{"formula": "Pr3Si6N11", "sg": "P4bm", "case": "(110) surface, atoms: as cut", "xc": "r²SCAN+rVV10", "remark": "4f levels left out", "semilocal ionisation energy [eV]": 4.06, "semilocal electron affinity [eV]": 0.74}
{"formula": "CdTeO4", "sg": "P2/c", "xc": "the study of doping limits (r²SCAN, against HSE06's band edges)", "n-type doping limit below the conduction-band bottom [eV]": -1.01, "p-type doping limit above the valence-band top [eV]": 1.33, "lower doping limit [eV]": -1.01}
{"formula": "Mg24 Ni7 O32 Pd1", "sg": "No. 221", "xc": "r²SCAN+U", "density [g/cm³]": 4.49, "energy above competing phases [meV/atom]": 18}
{"formula": "GaAlAsP", "sg": "R3m", "xc": "evGW0", "computed band gap [eV]": 2.47}